Computed values

Task: estimate the r2SCAN result for Li incorporated on the In sublattice (Li_{In}) in ordered In0.25Al0.75As in #215 (chemically ordered alloy).
Answer: d_min(Li–As), q = -1 2.46 angstrom, Δr(Li) from the lattice site, q = -1 0.03 angstrom, d_min(Li–As), q = -2 2.46 angstrom and Δr(Li) from the lattice site, q = -2 0.01 angstrom

Q: What does HSE06 give for Li incorporated on the Al sublattice (Li_{Al}) in ordered AlSb0.75As0.25 in #215 (chemically ordered alloy)?
A: The d_min(Li–As), q = 0 is 2.42 angstrom, the Δr(Li) from the lattice site, q = 0 is 0.51 angstrom, the d_min(Li–As), q = -1 is 2.43 angstrom, the Δr(Li) from the lattice site, q = -1 is 0.23 angstrom, the d_min(Li–As), q = -2 is 2.47 angstrom and the Δr(Li) from the lattice site, q = -2 is 0.14 angstrom.